| Formula | Symmetry | Theory | Result |
|---|---|---|---|
| InGa4P5 | Cm, No. 8 | HSE | volumetric mass density 4.269 g/cm^3; average nearest-neighbor distance 2.380 angstrom; unit-cell parameter a 13.01 angstrom; cell length b 3.917 angstrom; cell parameter along the c axis 9.615 angstrom; conventional unit cell angle β 119.4 degrees |
| RbLiIrCl6 | P-31m, No. 162 | r²SCAN | volumetric mass density 3.578 g/cm^3; average nearest-neighbor distance 2.531 angstrom; unit-cell parameter a 6.257 angstrom; cell parameter along the c axis 13.62 angstrom |